[r2SCAN+rVV10//rev-vdW-DF2] reaction Ru(C6H6)* → Ru(cyclo[CCHCHCHCHCH])* + H* on Ru(10-15) (remark: the same calculation in rev-vdW-DF2 missed its lab check; the barrier may be too low, as DFT didn't follow the whole path): activation barrier relative to the adsorbed reactant = 0.84 eV
[RPBE//rev-vdW-DF2] *CH3CHC(O)CHCHC → *CH2CHC(O)CHCHC + *H over Rh(211): activation barrier relative to the adsorbed reactant = 0.44 eV
[r2SCAN+rVV10//rev-vdW-DF2] reaction MoCp(CO)* → Mo(CO)* + (Cp)* on Mo(321) (remark: the same calculation in rev-vdW-DF2 missed its lab check; the barrier may be far too high, as the path may not begin at the reactant's lowest pose; DFT didn't follow the whole path): activation barrier relative to the adsorbed reactant = 0.83 eV
[r2SCAN+rVV10//rev-vdW-DF2] reaction Ti(N(CH3)2)4* → Ti(N(CH3)2)3* + N(CH3)2* on Si-terminated C49-TiSi2(021) (axes a < c < b) (remark: the same calculation in rev-vdW-DF2 missed its lab check): activation barrier relative to the adsorbed reactant = 0.41 eV, ETS relative to the gas-phase reactant = -1.65 eV